Simulation summary

At the HSE06-D3(BJ)//r2SCAN+rVV10 level, the reaction Al* + pyridine(g) → Al(py)* (py = pyridine) at a top Al atom (originally bonded to 6 F) on six-coordinate site of α-AlF$_3$(01-12) (1.92 nm² cell) (remark: not checked against measurements; a state may be metastable) shows a ΔE$_{rxn}$ for the ligand-uptake step of -1.83 eV. According to ωB97M-V//r2SCAN+rVV10, the reaction Hf(acac)3* + F* + Sn(acac)2(g) → Hf(acac)4* + SnF(acac)(g) at a top Hf atom (originally bonded to 6 F; already out on the surface, 6.3 Å from its lattice site) on surface-fluorinated monoclinic HfO$_2$(-111) (F coverage: 18.3 atoms/nm²) (in a rebuilt form of the surface, 1.31 nm² cell) (remark: not checked against measurements; a state may be metastable; crowded by its periodic images; the surface has many rebuilt forms, and lower ones may exist; the surface is metastable, as it has a lower form) has a ΔE$_{rxn}$ for the ligand-uptake step of 0.33 eV. According to rev-vdW-DF2//r2SCAN+rVV10, the reaction Ga* + F* + HBr(g) → GaBr* + HF(g) at the added Ga atom (originally bonded to 6 F) on GaF3(01-12) with one added GaF3 unit (2.01 nm² cell) (remark: not checked against measurements) has a ΔE$_{rxn}$ for the ligand-uptake step of -0.47 eV. At the rev-vdW-DF2//r2SCAN+rVV10 level, the reaction LaH* + Cl* + H2(g) → LaH2* + HCl(g) at a top La atom (originally bonded to 8 Cl) on (10-10) surface of LaCl$_3$ (1.96 nm² cell) (remark: not checked against measurements) shows a ΔE$_{rxn}$ for the ligand-uptake step of 2.21 eV. At the rev-vdW-DF2//r2SCAN+rVV10 level, the reaction Hf* + F* + Si(CH3)3(OCH3)(g) → Hf(OCH3)* + SiF(CH3)3(g) at a top Hf atom (originally bonded to 6 F) on (-111) surface of HfF$_4$ (1.78 nm² cell) (remark: not checked against measurements) shows a ΔE$_{rxn}$ for the ligand-uptake step of -0.48 eV. According to RPBE//r2SCAN+rVV10, the reaction In(acnac)* + F* + Hacnac(g) → In(acnac)2* + HF(g) (acnac = 4-iminopent-2-en-2-olate) at a top In atom (originally bonded to 6 F) on InF3(01-12) (1.17 nm² cell) (remark: not checked against measurements; a state may be metastable; crowded by its periodic images) has a ΔE$_{rxn}$ for the ligand-uptake step of 1.04 eV. At the HSE06-D3(BJ)//r2SCAN+rVV10 level, the reaction Zn* + THF(g) → Zn(THF)* at a top Zn atom (originally bonded to 5 F) on (110) surface of ZnF$_2$ (1.65 nm² cell) (remark: not checked against measurements) shows a ΔE$_{rxn}$ for the ligand-uptake step of -1.34 eV. According to r2SCAN+rVV10, the reaction Sc(CO)* + CO(g) → Sc(CO)2* at a top Sc atom (originally bonded to 6 F) on sixfold-coordinated site on ScF$_3$(100) (1.62 nm² cell) (remark: not checked against measurements; a state may be metastable) has a ΔE$_{rxn}$ for the ligand-uptake step of 0.19 eV. According to ωB97M-V//r2SCAN+rVV10, the reaction Al(NMe3)* + NMe3(g) → Al(NMe3)2* at a top Al atom (originally bonded to 3 F and 3 O) on fluorine-passivated α-Al$_2$O$_3$(0001) with 10.2 fluorine atoms per nm² (in a rebuilt form of the surface, 1.37 nm² cell) (remark: not checked against measurements; a state may be metastable; the surface has many rebuilt forms, and lower ones may exist) has a ΔE$_{rxn}$ for the ligand-uptake step of -0.40 eV. According to RPBE//r2SCAN+rVV10, the reaction Ca* + F* + Zn(C2H5)2(g) → Ca(C2H5)* + ZnF(C2H5)(g) at a top Ca atom (originally bonded to 7 F) on (111) surface of CaF$_2$ (1.52 nm² cell) (remark: not checked against measurements) has a ΔE$_{rxn}$ for the ligand-uptake step of 2.27 eV. At the r2SCAN+rVV10 level, the reaction Sn* + CH3CN(g) → Sn(CH3CN)* at a top Sn atom (originally bonded to 6 F) on (001) surface of SnF$_4$ (1.65 nm² cell) (remark: not checked against measurements) shows a ΔE$_{rxn}$ for the ligand-uptake step of -1.05 eV. According to r2SCAN+rVV10, the reaction Ti(NMe2)* + F* + Ga(NMe2)3(g) → Ti(NMe2)2* + GaF(NMe2)2(g) at a top Ti atom (originally bonded to 4 O and 2 F) on (101) facet of anatase TiO$_2$, fluorinated with 10.3 F per nm² (1.16 nm² cell) (remark: not checked against measurements; a state may be metastable) has a ΔE$_{rxn}$ for the ligand-uptake step of 0.39 eV.